C₅H₄N₂O₂ [P2₁/m] by DD-RSH-CAM -> calculated energy band gap 6.6 eV
C₄H₅BrN₂O [P-1], at 4 gigapascals by rVV10 -> lowest zone-center optical phonon frequency (negative if imaginary) 51.07 cm^-1
Co₄MoNb₅ [P4/mmm], under biaxial strain of -1% in the (001) plane by r²SCAN -> lattice parameter a 3.164 Å, length of lattice vector c 14.37 Å, density ρ 9.189 g/cm³, average nearest-neighbor distance ⟨dNN⟩ 2.647 Å, min. Nb–1NN distance 2.614 Å, maximum first-shell Nb–neighbour separation r_max 3.164 Å
PtCoGe₈ [C222] by GGA-PBEsol -> volume 17 Å^3/atom